Computed values

Q: What does rVV10+SOC give for nickel dioxide (#225) (remark: doubtful: it includes the strain energy of another functional's geometry)?
A: The energy relative to the P-3m1 structure is 387.2 meV/atom.

Task: estimate the r2SCAN meta-GGA result for MoCoGaC (#186).
Answer: energy relative to the P-3m1 structure -10.17 meV/atom

Task: estimate the rev-vdW-DF2 result for magnesium telluride (#225) (remark: doubtful: two programs disagree under rev-vdW-DF2).
Answer: energy relative to the P-3m1 structure -26.95 meV/atom